{"compound": "Gd2GeNi8Si", "space_group": "Immm", "method": "r2SCAN meta-GGA", "bulk elastic modulus [GPa]": 162}
{"compound": "Au2Mg8Pd", "space_group": "Immm", "method": "DFT (PBEsol)", "bulk elastic modulus [GPa]": 64}
{"compound": "Mn3ReSi4Sr4", "space_group": "I-42m", "method": "r2SCAN meta-GGA", "bulk elastic modulus [GPa]": 27}
{"compound": "Be3HgS2Te2", "space_group": "Cmm2", "method": "WC", "bulk elastic modulus [GPa]": 66}
{"compound": "AgAuZr2", "space_group": "P4mm", "method": "PET-OMAD-S (machine-learned potential)", "bulk elastic modulus [GPa]": 122}
{"compound": "Ba4CoNi3Ga8", "space_group": "Cm", "method": "PET-OMat-S (machine-learned potential)", "bulk elastic modulus [GPa]": 45}
{"compound": "As2Ga5InN3P", "space_group": "Cm", "method": "PET-OMAD-S (machine-learned potential)", "bulk elastic modulus [GPa]": 92}
{"compound": "CoCu2RuTi4", "space_group": "P4mm", "method": "PET-OMat-S (machine-learned potential)", "bulk elastic modulus [GPa]": 146}
{"compound": "CaNi3Sb2", "space_group": "C2/m", "method": "DFT (PBEsol)", "bulk elastic modulus [GPa]": 80}
{"compound": "CoNb5PtRu5", "space_group": "Imm2", "method": "SevenNet-0 (machine-learned potential)", "remark": "doubtful: it relaxed to a cell whose proportions differ from the given one's by over 8%", "bulk elastic modulus [GPa]": 190}
{"compound": "Ag2CaS2", "space_group": "P-3m1", "method": "DFT (PBEsol)", "bulk elastic modulus [GPa]": 71}
{"compound": "Zn3CdHg2S6", "space_group": "P1", "method": "DFT (PBEsol)", "bulk elastic modulus [GPa]": 69}
{"compound": "AgAu5Ga8Sr2", "space_group": "I4mm", "method": "MACE-MPA-0 (machine-learned potential)", "bulk elastic modulus [GPa]": 62}
{"compound": "Ge3Mg5O12Zn", "space_group": "P1", "method": "rigid-ion Morse (force field)", "bulk elastic modulus [GPa]": 108}
{"compound": "Co7Ni5Pd4", "space_group": "Pmm2", "method": "EAM (force field)", "bulk elastic modulus [GPa]": 162}
{"compound": "H4NpY", "space_group": "P4/mmm", "method": "DFT-LDA", "bulk elastic modulus [GPa]": 91}
{"compound": "GePt2SiTa2", "space_group": "Pm", "method": "MACE-MPA-0 (machine-learned potential)", "bulk elastic modulus [GPa]": 160}
{"compound": "As2Bi3Ca3PSSe2", "space_group": "P1", "method": "HSE06 hybrid DFT", "bulk elastic modulus [GPa]": 53}
{"compound": "C3Lu2N6", "space_group": "R32", "method": "DFT (PBEsol)", "bulk elastic modulus [GPa]": 88}
{"compound": "Sc4Mn4Pb3Si", "space_group": "I4mm", "method": "MACE-MPA-0 (machine-learned potential)", "bulk elastic modulus [GPa]": 67}
{"compound": "Li2MgSe4Zr", "space_group": "P2/m", "method": "DFT (PBEsol)", "bulk elastic modulus [GPa]": 48}
{"compound": "As2BaCu2O2Sr3", "space_group": "Pm", "method": "MACE-MPA-0 (machine-learned potential)", "bulk elastic modulus [GPa]": 53}
{"compound": "inverse perovskite Ba3OPb", "method": "N12", "bulk elastic modulus [GPa]": 36}
{"compound": "Ag2F5Pd", "space_group": "C2/c", "method": "DFT (PBEsol)", "bulk elastic modulus [GPa]": 55}